First-principles data

- alpha-Al$_2$O$_3$, (C$_{O}$–Zn$_{Al}$) defect complex, charge -1, spin 1, about C1 symmetry, nucleus: C with 3 Al at 1.91 to 2.07 Å and 1 Zn at 2.14 Å, part of the defect and with the most spin: r2SCAN on HSE06 geometries spin-up minus spin-down electron count in the atom's Voronoi cell 1.401 electrons
- clean GaN(10$\bar{1}$0) surface, F atom (in C5HF6O2; bonded to C; F-C 1.31 Å; one of 2 alike) of reacted hexafluoroacetylacetone (enol) (split into C5HF6O2 (on Ga and N) and H (on N)), coverage 1.01 per nm²: PBEsol ΔSCF on r2SCAN+rVV10 geometries (remark: its lab check passed, but had no case like this; other products may be lower) F 1s core ionization energy (relative to the vacuum level of the surface with no adsorbate, calibrated using one experimental peak) 693.60 eV
- interstitial Co in amorphous GeO$_2$, charge 0, mean over cells' lowest sites: HSE06 on r2SCAN geometries (remark: not checked against measurements; a learned potential made the glass) E$_{sol}$ vs. isolated Co atom -3.52 eV
- Au (Fm-3m), in shear on (111) along [1-10], other stresses relaxed: PBEsol (remark: not checked against measurements; so low a stress is rough, and there may be a later peak) engineering shear strain at peak shear stress 8.8 %
- zinc blende Si$_{0.5}$Ge$_{0.5}$ (F$\bar{4}$3m, No. 216), point defect Ni$_{Si}$, an ordered alloy, charge -1, spin 1/2, about Cs symmetry, nucleus: Ge with 1 Ni at 2.29 Å and 3 Si at 2.35 to 2.43 Å, 2.29 Å from the atom with the most spin: HSE06 (remark: not the lowest state that a search found; not HSE06's ground state; the isotropic part lacks core polarization) ⁷³Ge A-tensor principal component with the smallest absolute value 13.6 MHz, ⁷³Ge principal hyperfine coupling constant of intermediate magnitude 13.6 MHz, ⁷³Ge principal hyperfine coupling constant (largest in magnitude) 24.9 MHz
- c-Si, defect pair of a substitutional Au impurity and interstitial vanadium, net spin 1 μB at charge +1 and 2 μB at charge 0: HSE06 (remark: may be a broken-symmetry spin state) (0/+1) defect level above the top of the valence band 0.28 eV, (0/+1) defect level below the bottom of the conduction band 0.86 eV
- reaction SiN(CH3)2* → N(CH3)2* + Si* on Ru/Si-terminated CsCl-type RuSi(110) precovered with 6.2 C per nm², 0.97 nm² cell: rev-vdW-DF2 (remark: the saddle has no imaginary mode on a rigid slab; the surface itself rearranges; the layer rearranges into a higher form than its reference, and a lower one may exist; may include a further rebuilding of the surface; the barrier may be too low, as DFT didn't follow the whole path; the saddle is mainly another motion than the bond's breaking) d(N–Si) at the transition state for the bond being cleaved 3.48 Å, q$_{Bader}$(ads) at the TS -0.43 e, ΔZPE‡ (forward) -0.02 eV
- TaC (Fm$\bar{3}$m, No. 225), Pd dissolved, rich limits set by the pure elements or spontaneous vacancies, ignoring other compounds: PBEsol on r2SCAN geometries (remark: not checked against measurements) activation energy for interstitial diffusion at equilibrium under Ta-rich conditions, referenced to the most stable site 7.43 eV, activation energy for interstitial diffusion at equilibrium under C-rich conditions, referenced to the most stable site 7.48 eV
- a-Si$_2$N$_2$O with 1.7 NH$_2$/nm², 3.4 OH/nm² and 3.4 NH/nm², O atom (bonded to N of the surface) of reacted O2 (split into O (on N) and O (on Si)), coverage 0.85 per nm²: PBEsol ΔSCF on r2SCAN+rVV10 geometries (remark: not checked against measurements; one small patch, and a learned potential made the glass; the surface is metastable, as it has a lower form; other products may be lower; less sure, as electrons probably drifted into a level that the hole pulls down) oxygen 1s core-electron binding energy shift (ΔCEBE) from O bonded to 2 H in gaseous H$_2$O -2.03 eV
- one Cr atom on free-standing pristine monolayer 1H-MoS2, at 2% biaxial tension, where it lands: r2SCAN+rVV10 Q$_B$(Cr) 0.96 e, nearest-neighbour Cr–S distance 2.37 Å, nearest-neighbour Cr–Mo distance 2.89 Å
- Pd on W's site in amorphous Ru46W28N26, mean over sites: RPBE on r2SCAN geometries (remark: not checked against measurements; a learned potential made the glass; only 2 sites gave a value) site-substitution energy against elemental bulk Pd and W 1.27 eV
- first transition state in the aqueous cleavage of the Si-Ge bond of SiH2(GeH3)-GeH3 (a cluster model of SiGe) by F⁻ with NH4⁺, 3 further explicit waters, etchant at 1 mol/L, its parts already together, associative path; at this point: Si-F forms: ωB97M-V/SMD//B3LYP-D4 WBI of the Si–Ge bond to the leaving group 0.90, partial charge on the central Si from IAO population analysis 0.42 e, IAO charge on the leaving Ge 0.12 e, Wiberg bond index (WBI) for the incipient Si–F bond 0.12